Simulation summary

compound	symmetry	case	observed	functional	work function [eV]
Ag5Au4Zn2	C2/m	(31-2) surface	-	r²SCAN	4.67
MoBe4	I4/mmm, tetragonal	(110) facet	-	r²SCAN	4.73
La3SiBr3	I4_132, cubic	(310) facet	-	r²SCAN	2.61
Nb4NiGa	P4/mcc, tetragonal	(221) facet, NSP calculation	-	r²SCAN	4.11
Ba8IrO2	C2/m, monoclinic	(010) facet	-	r2SCAN+rVV10	2.31
Hf9W4Co	P6_3/mmc, hexagonal	(10-11) facet, NSP calculation	-	r²SCAN	3.90
Pu2Al3Si4	Cmce, orthorhombic	(101) facet	-	r²SCAN	3.87
CaZnBi2	P4/nmm, tetragonal	(102) facet	-	r²SCAN	3.73
Nb	Im-3m	(110) surface	work function = 4.33 eV ((110) face, photoelectric)	r²SCAN	4.58
NiSn	P6_3/mmc, hexagonal	(10-10) facet, NSP calculation	-	r²SCAN	4.38
Fe6SiB2	Immm	(100) surface	-	r²SCAN	3.92
Na2CuIn2	R-3m, rhombohedral	(10-11) facet	-	r²SCAN	2.60
ZrMoAl6	P4/mmm, tetragonal	(113) facet	-	r2SCAN+rVV10	4.21
BaMg5Cu2	Immm, orthorhombic	(103) facet	-	r²SCAN	3.21
Lu2CoGa4Ge2	I4/mmm, tetragonal	(114) facet, NSP calculation	-	r²SCAN	4.42
CeZrIn6	P4/mmm	(112) surface	-	r2SCAN+rVV10	4.01
Hf5Zr2N2	C2/m, monoclinic	(401) facet	-	GGA-PBEsol	3.71
Pr2Co2Al	Immm, orthorhombic	(112) facet	-	r²SCAN	3.18
Nd3Cu4Ge4	Immm, orthorhombic	(121) facet	-	r²SCAN	3.77
Sc2NbB6	P6/mmm, hexagonal	(10-10) facet	-	r²SCAN	3.81
TaNb7	I4/mmm	(112) surface	-	r²SCAN	3.93
ordered AgCd0.5Zn0.5	P4/mmm, tetragonal	(102) facet	-	r2SCAN+rVV10	4.64
UPd2Al3	P6/mmm, hexagonal	(20-21) facet	-	r²SCAN	3.88
LiMgPdAl	F-43m	(110) surface	-	r²SCAN	4.07
Y4ZrN5	I4/m, tetragonal	(001) facet	-	r²SCAN	1.80
TmFe3Si2	P6/mmm, hexagonal	(30-31) facet	-	r²SCAN	3.86
SrCu2Sn2	C2/m, monoclinic	(20-1) facet	-	r²SCAN	2.90
Sc2PdCu	P4/mmm	(102) surface	-	r²SCAN	3.54
Ta3Nb2Ge4	P2_1/c, monoclinic	(100) facet	-	r²SCAN	4.71
Y2Pt3Cu	P6_3/mmc, hexagonal	(11-22) facet	-	r²SCAN	3.58
V3GaC	Cmcm	(011) surface	-	r²SCAN	4.21
TlAgTe2	P4/nmm, tetragonal	(201) facet	-	r2SCAN+rVV10	5.02